We ran MACE-MPA-0 (machine-learned potential) on the (100) VMnGa surface (space group I4mm) (thickness t = 11.8 Å) and found that its surface energy γ is 2.22 J m-2.

When the (100) TlSbF$_6$ surface (space group C2/m) (thickness t = 15.3 Å) is calculated with PBEsol, the surface energy γ is 0.05 J m-2.

We ran r2SCAN on the (010) surface of Cs2PbZn2S4 (space group C2/m) (6.1 Å film) and found that its surface energy γ is 0.41 J m-2.

We ran PBEsol on the (100) surface of W2Mo8Cr (space group C2/m) (22.9 Å film) and found that its surface energy γ is 3.78 J m-2.

When the (11-20) BaTaRhO$_6$ surface (space group P312) (thickness t = 5.3 Å) is calculated with r2SCAN, the surface energy γ is 0.73 J m-2.

When the (100) GaI$_2$ surface (space group C2) (thickness t = 16.5 Å) is calculated with PBEsol, the surface energy γ is 0.07 J m-2.

We ran PET-OMat-S (machine-learned potential) on the (10-10) YPtSn surface (space group P-62m) (thickness t = 12.9 Å) and found that its surface energy γ is 1.14 J m-2.

When the (100) Li$_2$SrAsH surface (space group Cmcm) (thickness t = 6.3 Å) is calculated with PBEsol, the surface energy γ is 0.75 J m-2.

We ran PBEsol on the (0001) Rh$_7$Ni$_2$ surface (space group P-31m) (thickness t = 12.8 Å) and found that its surface energy γ is 2.29 J m-2.

When the (11-20) InAlSbAs surface (space group P3m1) (thickness t = 4.3 Å) is calculated with PBEsol, the surface energy γ is 0.47 J m-2.

We ran PBEsol on the (100) surface of Ca2CuFeO3S (space group P4/nmm) (9.4 Å film) and found that its surface energy γ is 0.84 J m-2.

We ran MS0 on the (001) Ca$_2$ScO$_3$ surface (space group Immm) (thickness t = 4.9 Å) (remark: doubtful: it includes the strain energy of another functional's geometry) and found that its surface energy γ is 0.80 J m-2.

When the (10-10) beta-Nb$_2$C surface (space group P-31m) (thickness t = 20.2 Å) is calculated with vdW-DF3-opt1 (remark: doubtful: it includes the strain energy of another functional's geometry), the surface energy γ is 3.25 J m-2.

We ran PBEsol on the (100) NiCu$_2$Al surface (space group I-4m2) (thickness t = 9.1 Å) and found that its surface energy γ is 1.99 J m-2.

We ran r2SCAN+rVV10 on the (010) Pb$_4$SnSe$_2$Te$_3$ surface (space group Imm2) (thickness t = 9.5 Å) (remark: doubtful: it includes the strain energy of another functional's geometry) and found that its surface energy γ is 0.34 J m-2.

When the (110) Sc$_5$Co$_4$Cu surface (space group P4/mmm) (thickness t = 6.5 Å) is calculated with r2SCAN+rVV10, the surface energy γ is 2.05 J m-2.

We ran HSE03 on the (001) ZrNb$_2$Mo$_2$ surface (space group Cmcm) (thickness t = 9.3 Å) (remark: doubtful: it includes the strain energy of another functional's geometry) and found that its surface energy γ is 2.30 J m-2.

When the (100) surface of SmPt₂Ge₂ (samarium platinum germanide) (space group P4/nmm, no. 129) (4.3 Å thick) is calculated with PET-OMat-S (machine-learned potential), the surface energy γ is 0.95 J m-2.

We ran WC on the (010) Sr$_4$Ca$_3$Zn$_2$ surface (space group C2/m) (thickness t = 4.2 Å) (remark: doubtful: it includes the strain energy of another functional's geometry) and found that its surface energy γ is 0.70 J m-2.

When the (010) surface of TiRu6Al5 (space group Cmmm) (19.0 Å film) is calculated with optPBE-vdW (remark: doubtful: it includes the strain energy of another functional's geometry), the surface energy γ is 2.28 J m-2.

We ran PBEsol on the (001) BaIrAs$_2$ surface (space group Cmcm) (thickness t = 11.3 Å) and found that its surface energy γ is 0.78 J m-2.

When the (100) TiRuO$_3$ surface (space group P2$_1$/m) (thickness t = 10.4 Å) is calculated with HSE06, the surface energy γ is 1.80 J m-2.

When the (001) surface of Ir2Rh (space group I41/amd) (11.4 Å film) is calculated with r2SCAN, the surface energy γ is 2.89 J m-2.

We ran PBEsol on the (001) surface of ScCo4Sn2Ge4 (space group I-42m) (4.1 Å film) and found that its surface energy γ is 1.65 J m-2.